Computed values

We ran r2SCAN on the (001) surface of BaSiO3 (space group P212121) (atoms: as cut) and found that its semi-local DFT ionization potential (IP) is 5.33 eV and its depth of the conduction band minimum below the vacuum level in semilocal DFT is -0.03 eV.

We ran RPBE on a Pt6AlSn(112) slab (space group P4/mmm) and found that its CO adsorption energy using the revised PBE functional of Hammer, Hansen and Nørskov is -1.54 eV.

We ran r2SCAN+U on the (012) surface of Cr8O21 (space group P-1) and found that its E_ads(H) on an anion is -1.06 eV.

When SrPd2Ga2 (space group P4/nmm) is calculated with r2SCAN, the V/N is 19.9 Å3/atom.